With r2SCAN ΔSCF on r2SCAN+rVV10 geometries, we obtain for a surface Ta atom (bonded to 5 N, and to Cl of the adsorbate; 0.7 Å below the adsorbate-free surface's top heavy atom; one of 2 alike) beside intact adsorbed MoOCl4 on distorted form of the adsorbate-free c-TaN(100) surface (coverage 0.65 per nm²) (remark: its lab check passed, but had no case like this; the thin slab distorts; the surface is metastable, as it has a lower form; partly dissociated, with a bond stretched by over 18%; the slab is probably too thin, so it may be 0.4 eV off; at best metastable, as a reacted form is lower) a Ta 4f7/2 binding energy shift relative to the substrate peak of 0.08 eV, a Ta 4f7/2 initial-state shift vs. the substrate line of -0.01 eV and a ΔBE_final(Ta 4f7/2) vs. substrate peak of 0.09 eV.
With r2SCAN ΔSCF on r2SCAN+rVV10 geometries, we obtain for a Ta atom (in Cl4Ta; bonded to 4 Cl, and to O of the surface) of the adsorbed product of the step O-H* + TaCl5 → O-TaCl4* + HCl on hydroxyl-terminated hexagonal La2O3(0001) with a surface OH density of 10.0 nm⁻² (coverage 0.83 per nm²) (remark: not checked against measurements; one of several forms of this termination; the surface is metastable, as it has a lower form; the product may have lower forms; a little less sure, as it converged slowly; less sure for a transition metal in a compound) a tantalum 4f7/2 core-electron binding energy shift (ΔCEBE) from Ta bonded to 5 Cl in gaseous TaCl5 of -2.78 eV and a screening contribution to the Ta 4f7/2 binding energy shift with respect to Ta bound to 5 Cl atoms in gaseous TaCl5 of -0.94 eV.
Calculations on a Ta atom (in Cl4Ta; bonded to 4 Cl, and to 2 O of the surface) of reacted TaCl5 (split into Cl4Ta (on Hf and O) and Cl (on Hf)) on clean (001)-oriented monoclinic HfO2 surface (coverage 0.95 per nm²) with r2SCAN ΔSCF on r2SCAN+rVV10 geometries (remark: not checked against measurements; the surface is metastable, as it has a lower form; other products may be lower; less sure for a transition metal in a compound) yield a tantalum 4f7/2 core-electron binding energy shift (ΔCEBE) from Ta bonded to 5 Cl in gaseous TaCl5 of -1.54 eV, an initial-state component of the Ta 4f7/2 binding energy shift with respect to Ta coordinated by 5 Cl atoms in gaseous TaCl5 of -0.39 eV and a screening contribution to the Ta 4f7/2 binding energy shift with respect to Ta bound to 5 Cl atoms in gaseous TaCl5 of -1.15 eV.
Calculations on a Ta atom (bonded to 4 N, and to Ir of the surface) of intact adsorbed Ta(NtBu)(NEt2)3 on pristine iridium (111) substrate (coverage 0.63 per nm²) with r2SCAN ΔSCF on r2SCAN+rVV10 geometries (remark: not checked against measurements; less sure for a transition metal in a compound) yield a core-level Ta 4f7/2 binding-energy shift (relative to Ta bonded to 4 N in gaseous Ta(NtBu)(NEt2)3, after adding the adsorbate-free surface's work function) of 0.64 eV, an initial-state part of the Ta 4f7/2 shift (relative to Ta bonded to 4 N in gaseous Ta(NtBu)(NEt2)3, after adding the adsorbate-free surface's work function) of 2.98 eV and a final-state (screening) part of the Ta 4f7/2 shift (relative to Ta bonded to 4 N in gaseous Ta(NtBu)(NEt2)3, after adding the adsorbate-free surface's work function) of -2.34 eV.
With r2SCAN ΔSCF on r2SCAN+rVV10 geometries, we obtain for a Ta atom (bonded to 5 Cl, and to O of the surface) of intact adsorbed TaCl5 on β-Si3N4 (0001) facet functionalized with OH at 6.0/nm² and NH at 6.0/nm² (coverage 0.67 per nm²) (remark: not checked against measurements; the surface is metastable, as it has a lower form; a bond of the surface opens; less sure, as electrons probably drifted into a level that the hole pulls down; less sure for a transition metal in a compound) a tantalum 4f7/2 core-electron binding energy shift (ΔCEBE) from Ta bonded to 5 Cl in gaseous TaCl5 of -1.56 eV and a screening contribution to the Ta 4f7/2 binding energy shift with respect to Ta bound to 5 Cl atoms in gaseous TaCl5 of -1.09 eV.
Calculations on a Ta atom (bonded to 4 N, and to Ru of the surface) of intact adsorbed Ta(NtBu)(NEt2)3 on bare Ru(0001) (coverage 0.63 per nm²) with PBEsol ΔSCF on r2SCAN+rVV10 geometries (remark: not checked against measurements; less sure for a transition metal in a compound) yield a core-level Ta 4f7/2 binding-energy shift (relative to Ta bonded to 4 N in gaseous Ta(NtBu)(NEt2)3, after adding the adsorbate-free surface's work function) of -0.04 eV.